Simulation summary

## B13C2 [R-3m], r2SCAN structure
PBEsol + Boltzmann transport with a constant mean free path results
remark: the same calculation in r2SCAN missed its lab check
ordinary weak-field Hall coefficient at 295 K (negative if electron-like) (field along a): 0.986 ×10⁻¹⁰ m³/C
ordinary weak-field Hall coefficient at 295 K (negative if electron-like) (field along c): 1.66 ×10⁻¹⁰ m³/C
ordinary weak-field Hall coefficient at 295 K (negative if electron-like) (averaged over directions): 1.21 ×10⁻¹⁰ m³/C